DFT results

| Formula | Case | Functional | Remark | Initial-state contribution to the O 1s core-level shift relative to the same site in the perfect crystal [eV] |
|---|---|---|---|---|
| monoclinic HfO₂ | Cuᵢ–Sc_Hf, charge +2, atom: O with 1 Cu at 1.82 Å, 2 Hf at 2.16 to 2.22 Å and 1 Sc at 2.23 Å, 1.8 Å from the defect | r2SCAN ΔSCF | such values missed their lab check | 1.62 |